Relaxed structures from a DFT study of the etch step HCl(g) → Cl (on 1 Pt) + H (on 1 O) (HCl splitting its H-Cl bond, starting over Pt and O) on Pt(111), with a quarter layer of O in fcc hollows (2×2)

They can include metastable forms and reference structures, such as a clean host or a free molecule. Learned potentials proposed many of the starting structures, and made any amorphous part.

A slab (ClHO4Pt64), relaxed in r2SCAN+rVV10 with the first 32 atoms held:
70
Lattice="11.1024 0 0 -5.5512 9.615 0 0 0 22.5" pbc="T T F"
Pt 0 1.603 6
Pt 2.776 1.603 6
Pt 5.551 1.603 6
Pt 8.327 1.603 6
Pt -1.388 4.006 6
Pt 1.388 4.006 6
Pt 4.163 4.006 6
Pt 6.939 4.006 6
Pt -2.776 6.41 6
Pt 0 6.41 6
Pt 2.776 6.41 6
Pt 5.551 6.41 6
Pt -4.163 8.814 6
Pt -1.388 8.814 6
Pt 1.388 8.814 6
Pt 4.163 8.814 6
Pt 1.388 0.801 8.266
Pt 4.163 0.801 8.266
Pt 6.939 0.801 8.266
Pt 9.715 0.801 8.266
Pt 0 3.205 8.266
Pt 2.776 3.205 8.266
Pt 5.551 3.205 8.266
Pt 8.327 3.205 8.266
Pt -1.388 5.609 8.266
Pt 1.388 5.609 8.266
Pt 4.163 5.609 8.266
Pt 6.939 5.609 8.266
Pt -2.776 8.012 8.266
Pt 0 8.012 8.266
Pt 2.776 8.012 8.266
Pt 5.551 8.012 8.266
Pt -0.005 0.009 10.496
Pt 2.781 0.009 10.496
Pt 5.554 0 10.511
Pt 8.323 0 10.511
Pt 4.164 2.396 10.499
Pt 9.714 2.395 10.499
Pt 0.007 4.807 10.493
Pt 2.769 4.807 10.493
Pt 5.556 4.809 10.5
Pt 8.322 4.809 10.5
Pt -4.163 7.209 10.499
Pt 1.388 7.214 10.499
Pt 1.388 2.408 10.625
Pt 6.939 2.407 10.617
Pt -1.396 7.212 10.61
Pt 4.172 7.211 10.61
Pt -1.386 4.007 12.729
Pt 4.161 4.006 12.729
Pt -4.164 8.82 12.728
Pt -0.062 6.434 12.822
Pt 2.838 6.433 12.822
Pt -1.402 8.758 12.849
Pt 1.389 8.815 12.784
Pt 4.178 8.756 12.848
Pt 0.053 1.637 12.868
Pt 2.724 1.636 12.868
Pt 5.599 1.641 12.862
Pt 8.277 1.642 12.862
Pt 1.388 3.953 12.871
Pt 6.938 3.95 12.865
Pt -2.731 6.439 12.859
Pt 5.507 6.437 12.86
O 4.165 0.799 13.998
O 9.713 0.798 13.993
O 1.387 5.647 14.008
O 6.94 5.611 14.003
H 1.387 7.238 15.334
Cl 1.385 8.529 15.477
